First-principles data

Formula & System & Theory & Bader charge of the reacting Si atom at the transition state [e] & Bader charge of the reacting H atom at the transition state [e] & Bader charge of the reacting Hf atom at the transition state [e] & Bader charge of the reacting C atom at the transition state [e] \\
\hline
α-cristobalite SiO2(101) (Si-H coverage 4.9 nm⁻²) & reaction Si-H* + Hf(MeCp)2Me(OMe) → Si-Hf(MeCp)2(OMe)* + CH4 (Hf(MeCp)2Me(OMe) = methoxo(methyl)bis(methylcyclopentadienyl)hafnium), 1.63 nm² of surface per supercell & r2SCAN+rVV10 & 2.51 & -0.16 & 2.25 & -0.37 \\